DFT results

Compound, Functional, Remark, Single-path hopping rate in the second most favorable direction at 25 °C [s⁻¹], Single-path hopping rate in the second most favorable direction at 100 °C [s⁻¹], Single-path hopping rate in the second most favorable direction at 250 °C [s⁻¹], Single-path hopping rate in the second most favorable direction at 400 °C [s⁻¹]
individual Ag atom on the (211) surface of W, transition-state theory on RPBE with PBEsol's prefactor, the same calculation in r2SCAN+rVV10 missed its lab check on barriers, 27000, 930000, 5.4e+07, 5.1e+08
a single Mg adatom on bare InAs(110), transition-state theory on PBEsol with r²SCAN+rVV10's prefactor, "the same calculation in r2SCAN+rVV10 missed its lab check on barriers; the adatom is metastable, as it's lower once it enters or rearranges the surface", 7.7e-06, 0.033, 450, 90000